Computed values

* NiCu3Ru5 (space group Imm2): r²SCAN density of states within about 0.4 eV of the Fermi level 0.926 states/eV per atom, energy of mixing from NiCu8 and NiRu8 in the I4/mmm structure 111.0 meV/atom
* Mg3Ag2Ga4Al2(0001) (space group P-3m1), d_slab = 12.2 Å: PBEsol density of states within about 0.2 eV of the Fermi level 0.358 states/eV per atom